Formula & Space group & System & experimental value & Functional & Remark & Result \\
\hline
chalcopyrite CuGaTe$_2$ & - & - & thermal conductivity 0.064 W/(cm K) (chalcopyrite) & Boltzmann equation in r²SCAN+rVV10 & - & wave-like tunneling fraction of the lattice thermal conductivity at room temperature from the Boltzmann transport equation with r2SCAN 1.21 %; ratio of maximum to minimum directional lattice thermal conductivity at room temperature from the Boltzmann transport equation with the r2SCAN functional 1.00; minimum principal component of κ$_{ph}$(300 K) from the BTE at the r²SCAN level 13.14 W m-1 K-1; mean phonon Γ/ω at room temperature (r2SCAN BTE) 1.00 %; direction-averaged lattice contribution to the thermal conductivity at room temperature from Boltzmann transport theory at the r2SCAN level 13.15 W m-1 K-1 \\
Cu2MnAl-type AlCoMn$_2$ & - & - & - & DFT (r2SCAN) & - & ρ 6.28 g cm⁻³; formation energy ΔE$_{cp}$ relative to the most competing phases -7 meV atom⁻¹; cohesive energy (E$_{coh}$) 4.01 eV per atom; electronic density of states at the Fermi level N(E$_F$) 0.36 per eV per atom \\
Tb3Ag3Ga8 & Immm & (001) surface & - & DFT (r2SCAN) & - & vacuum work function 3.87 eV \\
C$_2$Y$_3$ & P$\bar{3}$m1 & - & - & phonons alone in r²SCAN, at 300 K & - & electron mean free path λ at room temperature (r2SCAN, with any SOC correction) 9.7 nm; ρ$_{ph}$(300 K) from r2SCAN with any SOC correction 42.19 μΩ-cm \\
MgZn2Te3 & Cc & - & - & HSE06 with independent particles & - & ε$_∞$ (HSE06-IPA) 6.27; optical absorption coefficient at 248 nm (HSE06 bands) 72.75 per μm \\
GePtTe & P2$_1$3 & - & - & HSE06 with spin-orbit coupling where it matters, over all directions & - & CBM effective mass 0.96 mₑ \\
In$_2$S$_4$Te & I4/m & - & - & HSE06 with spin-orbit coupling where it matters, at 300 K & - & m*$_{DOS}$,h (HSE06) 5.70 mₑ; electron density-of-states effective mass (HSE06) 0.82 mₑ \\
C$_2$Ho$_2$Te & C2/m & temperature: 300 & - & DFT (r2SCAN) & without scattering by electrons; metallic, and in good metals electrons carry most of the heat; the lattice part leaves out scattering by electrons, so may be too high & largest principal value of the r2SCAN BTE lattice thermal conductivity tensor at room temperature 7.58 W m-1 K-1; isotopically pure average lattice thermal conductivity at room temperature (r2SCAN, BTE) 6.86 W m-1 K-1; lattice thermal conductivity along the a axis at room temperature from the Boltzmann transport equation with r2SCAN 6.00 W m-1 K-1; component of the lattice thermal conductivity tensor along b at room temperature (DFT-r2SCAN, BTE) 7.58 W m-1 K-1; c-axis lattice thermal conductivity at room temperature from the Boltzmann transport equation with r2SCAN 6.48 W m-1 K-1 \\
petedunnite (CaO$_6$Si$_2$Zn) & - & - & - & hybrid DFT (HSE06) & - & theoretical energy gap 6.18 eV \\
inverse spinel In$_2$MgO$_4$ & Imma & - & - & r²SCAN+rVV10 & - & formation energy from the elements -2.19 eV per atom \\
BaO$_{11}$P$_2$Ta$_2$ & R$\bar{3}$c & - & - & hybrid DFT (HSE06) & - & total magnetic moment per atom 0.00 μ_B/atom \\
La2MnZrO6 & P21/c & - & - & r²SCAN+U & - & shear elastic modulus 63 GPa; tensile modulus 165 GPa \\